Calculated properties

crystal, symmetry, functional, remark, result
ordered TlI1.5Br0.5, "P21/m, monoclinic", r2SCAN+rVV10, without LO-TO splitting, highest zone-center phonon frequency 156 cm⁻¹
Mg-Pd compound MgPd2, "Pnma, orthorhombic", r2SCAN+rVV10, -, volume 15.1 Å³ per atom
CeCl2F6, C2, r2SCAN+rVV10, -, net magnetic moment 0.00 μB per atom
HfWSi, P-62m, r²SCAN, -, density 13.19 g/cm³; energy above competing phases 118 meV/atom; cohesive energy 6.87 eV/atom; states at Fermi level 0.99 per eV per atom
Pb2GeTeSe2, "P3m1, trigonal", r2SCAN+rVV10, -, density 7.53 g/cm³; energy above competing phases 38 meV/atom; cohesive energy 3.46 eV/atom
Zn2Ge2AsP3, "Fmm2, orthorhombic", HSE, -, computed least direct gap 0.85 eV
AgRh(CO3)2, R-3c, r2SCAN+D4, -, formation energy -1.13 eV per atom
LuOs2Si2, I4/mmm, r²SCAN, -, phonon-limited resistivity at 300 K along the best direction in r2SCAN 17.72 μΩ cm; ratio of the highest to the lowest resistivity by direction in r2SCAN 1.23; phonon-limited resistivity at 77 K by Ziman's formula in r2SCAN 3.47 μΩ cm; rise of the phonon-limited resistivity with temperature at 300 K in r2SCAN 0.368 % per K; Drude lifetime of the electrons at 300 K in r2SCAN 10.7 fs; plasma energy in r2SCAN 4.77 eV
TiP2O6F2, "P-3m1, trigonal", vdW-DF3-opt2, -, formation energy -2.69 eV per atom
tetragonal CsN3, I4/mcm, HSE, -, computed band gap 5.49 eV
barium aluminum silicide (BaAl3Si), "I4mm, tetragonal", "r2SCAN, for the best-conducting or the mean polarisation", above a zero of ε1 at 1.44 eV that is too damped to count, energy of the lowest plasmon for the best-conducting or the mean polarisation 12.42 eV
SrCaTiO4, I4mm, r²SCAN, -, density-of-states mass of the electrons 1.93 mₑ; electron mass in the lightest direction 0.44 mₑ; electrons' distance to the next band at their edge 0.85 eV; density-of-states mass of the holes 3.39 mₑ; hole mass in the lightest direction 0.98 mₑ; hole mass in the heaviest direction 2.29 mₑ